Calculated properties

HfMoC [P31m] by PET-MAD-S 1.6 (machine-learned potential) → volume 14.1 Å^3/atom